DFT results

Task: estimate the RPBE//rev-vdW-DF2 result for the reaction cyclo[CH(SiCl2)CHCHCHCH]* → (Cp)* + SiCl2* on Si-terminated ZrSi2(021) (axes c < a < b) (remark: not checked against measurements).
Answer: reaction energy for separately adsorbed reactants and products -0.55 eV

Q: What does RPBE give for Co-vacancy-assisted migration of Co-site Ga in fluorite-type CoSi2 [Fm-3m] (path: the lowest for long-range travel) (remark: not checked against measurements)?
A: The lowest eigenvalue of the saddle-point elastic dipole tensor relative to the orientation-averaged ground state (positive for lattice expansion) is 4.7 eV, the middle eigenvalue of ΔP = P_saddle − ⟨P_ground state⟩, with ⟨ ⟩ the average over orientations (positive for lattice expansion) is 9.3 eV and the largest principal value of the saddle-point elastic dipole tensor relative to the orientationally averaged ground-state dipole tensor (positive for lattice expansion) is 11.0 eV.

Task: estimate the scalar-relativistic CCSD(T) result for an isolated neutral Ne–Fe atom pair (state: lowest found, energy reference: free atoms) (remark: not checked against measurements).
Answer: V(r = 1 Å) 44.73 eV, V(r = 1.1 Å) 28.37 eV, V(r = 1.2 Å) 18.21 eV, V(r = 1.3 Å) 11.46 eV, V(r = 1.4 Å) 7.228 eV and V(r = 1.5 Å) 4.668 eV

Task: estimate the rev-vdW-DF2//r2SCAN+rVV10 result for MoCl5 adsorbed on clean amorphous HfO2 (1.19 nm² surface unit cell) (remark: this method missed its lab check on desorption; one patch of a glass that a learned potential made).
Answer: non-dissociative adsorption energy (negative if bound) -2.83 eV

Task: estimate the RPBE on r2SCAN geometries result for vacancy-mediated Mg diffusion in tungsten silicide (WSi2) [I4/mmm] (Si-site substitutional–vacancy pair, vacancy also on the Si site) (remark: the same calculation in r2SCAN missed its lab check; may not be converged with the cell's size).
Answer: activation energy of diffusion at a fixed vacancy concentration 0.83 eV

Q: What does HSE06 give for the Si_i defect in CuAu-type In0.5Ga0.5As (atomically ordered alloy, minimum-energy site along the migration pathway) (remark: a rival form or path lies close; not checked against measurements)?
A: The relaxation volume ΔV_rel of the +2 charge state, Fermi energy at the valence band edge is 26.9 Å³ and the defect relaxation volume in charge state +2 at EF = E_CBM is 60.1 Å³.

Q: What does RPBE give for grain-boundary Mg in fcc Cu (Σ13 symmetric tilt, plane (320), axis [001]) (number of solute atoms per unit GB area = 1.45 nm⁻²) (remark: the same calculation in r2SCAN missed its lab check)?
A: The segregation energy at the most stable site, relative to the most stable site in bulk Cu (negative = bound) is -0.62 eV.

Task: estimate the transition-state theory on r2SCAN+rVV10 result for MoCl5 adsorbed on a full inhibitor layer of CF3COOH (bound by CF3COOH + OH* → C2O2F3* + H2O; 3.4 per nm²) on amorphous SiO2 surface bearing 4.1 OH groups per nm² (1.45 nm² surface unit cell) (remark: not checked against measurements; one patch of a glass that a learned potential made; the slab has a lower form; with estimated vibrations).
Answer: Arrhenius Ea for molecular desorption at 400 °C 0.62 eV, log10 of the prefactor of molecular desorption in s⁻¹ at 400 °C 17.6, log10[k_des,mol (s⁻¹)] at 250 °C 11.5 and log10[k_des,mol (s⁻¹)] at 400 °C 12.9

Task: estimate the HSE06 on r2SCAN geometries result for an O atom (bonded to 1 In and 2 Ga; 3.73 Å from the defect) at interstitial H (charge +1; as a hydroxyl; nearest metals Ga at 2.3 Å, Ga at 2.6 Å, Ga at 2.6 Å, Ga at 2.7 Å and Ga at 2.9 Å) in amorphous ternary oxide containing indium and gallium in a mole ratio of 1 to 5 (remark: such values missed their lab check; a learned potential made the glass).
Answer: ¹⁷O quadrupole coupling constant (C_Q) 4.85 MHz

Task: estimate the DD-RSH-CAM result for the H_N defect in ordered Sc0.125Al0.875N [Cm] (chemically ordered alloy, 4b position with a first shell of 3 Al and 1 Sc at a mean radius of 1.91 Å).
Answer: shortest H–Al bond length, q = +2 1.96 Å, displacement of H from the lattice site in charge state +2 0.23 Å, shortest H–Al bond length, q = +1 1.79 Å, displacement of H from the lattice site in charge state +1 0.68 Å, shortest H–Al bond length, q = 0 1.72 Å and displacement of H from the lattice site in charge state 0 1.30 Å

Q: What does r2SCAN give for H segregant at the N-terminated Rh(111)/TiN(111) coincidence interface (interfacial solute density of one atom per 1.00 nm², 16:13 surface cells in coincidence at 13.9°, TiN side strained by -0.4% and -0.4%) (remark: this method missed its lab check; an idealized interface, with no sites tried inside the TiN; the host has moments that may be an artifact)?
A: The change in ideal work of separation per segregant atom, Rice-Wang thermodynamic model, segregant on the TiN fracture surface (negative if embrittling) is -1.52 eV and the ΔW_sep (solute on the TiN fracture surface) is -0.24 J m-2.

Task: estimate the RPBE result for interstitial B diffusion in fcc Ni (path: the lowest for long-range travel) (remark: this method missed its lab check).
Answer: lowest eigenvalue of the saddle-point elastic dipole tensor relative to the orientation-averaged ground state (positive for lattice expansion) -6.9 eV, middle eigenvalue of ΔP = P_saddle − ⟨P_ground state⟩, with ⟨ ⟩ the average over orientations (positive for lattice expansion) -1.8 eV and largest principal value of the saddle-point elastic dipole tensor relative to the orientationally averaged ground-state dipole tensor (positive for lattice expansion) 15.7 eV